Within DFT (PBEsol), InB$_5$P$_6$ [R3] is found to have a calculated energy gap of 0.90 eV.

Ca$_4$LaB$_3$O$_{10}$ [Cm] (at a pressure of 7.5 GPa) was studied in evGW0@r2SCAN, where its calculated energy gap equals 7.28 eV.

Within r2SCAN+D3(BJ), HfSi$_5$C$_6$ [R3] ((0001) in-plane biaxial strain of +1.5%) is found to have a calculated energy gap of 1.65 eV.

Within DFT (PBEsol), sulvanite-type Cu3VTe4 [P-43m] is found to have a calculated energy gap of 0.53 eV.

Within HISS, Li$_2$AlBSe$_4$ [I$\bar{4}$] is found to have a calculated energy gap of 3.78 eV.

Within HSE06 hybrid DFT, HfIrCu [Cmcm] (+1.6% biaxial (010) strain at constant perpendicular cell length) is found to have a calculated energy gap of 0.00 eV.

Within r2SCAN+SOC, TiRu2RhAl2 [Cmmm] is found to have a calculated energy gap of 0.00 eV.

HfTiP [P$\bar{6}$2m] was studied in HSE12, where its calculated energy gap equals 0.00 eV.

AgPS [Pnma] (+2.4% biaxial strain in the (001) plane) was studied in HSE06 hybrid DFT, where its calculated energy gap equals 0.77 eV.

Within r2SCAN meta-GGA, Li$_2$NaNbSe$_4$ [I$\bar{4}$2m] (remark: doubtful: it relaxed to a cell whose proportions differ from the given one's by over 8%) is found to have a calculated energy gap of 1.83 eV.

Within HSE06 hybrid DFT, LiFeF$_4$ [Cmmm] (ε_[100] = +1.6%, uniaxial) is found to have a calculated energy gap of 4.61 eV.

BaLa2TiO6 [R3] was studied in r2SCAN meta-GGA, where its calculated energy gap equals 3.81 eV.

Cu$_2$NiSiS$_4$ [I$\bar{4}$2m] was studied in HSE06 hybrid DFT (remark: not the ground state), where its calculated energy gap equals 0.00 eV.

Within DD-RSH-CAM, GeH4 [I-43m] is found to have a calculated energy gap of 10.15 eV.

GaBr$_2$I [P6$_3$/mmc] ((11$\bar{2}$0) in-plane biaxial strain of -0.5%) was studied in HSE06 hybrid DFT, where its calculated energy gap equals 1.81 eV.

VMoS$_2$Se$_2$ [P$\bar{6}$m2] was studied in HISS, where its calculated energy gap equals 0.00 eV.

Within HSE06 hybrid DFT, Re$_3$Ga [Fm$\bar{3}$m] (lattice fixed to that of Mn$_3$Ga) is found to have a calculated energy gap of 0.00 eV.

Within HSE06 hybrid DFT, FePdNi$_2$B$_2$ [Fmm2] (remark: not the ground state) is found to have a calculated energy gap of 0.00 eV.

RbSrCO3F [P-6m2] was studied in HSE06 hybrid DFT, where its calculated energy gap equals 5.95 eV.

Within LC-ωPBE, CsLaSeTe [R3m] is found to have a calculated energy gap of 6.84 eV.

Within HSE06 hybrid DFT, MgSb$_2$ [Pna2$_1$] is found to have a calculated energy gap of 1.51 eV.

Ga$_4$PN$_3$ [P6$_3$mc] was studied in GLLB-SC, where its calculated energy gap equals 1.86 eV.

Within HSE06 hybrid DFT, Au$_6$BSn$_2$ [Fm$\bar{3}$m] is found to have a calculated energy gap of 0.00 eV.

Ti$_2$Ta$_2$N$_3$ [I4/mmm] was studied in HSEsol, where its calculated energy gap equals 0.00 eV.